DFT results

FeCoSnSi3 (space group C2); PET-OMat-S (machine-learned potential); enthalpy of formation -0.10 eV per atom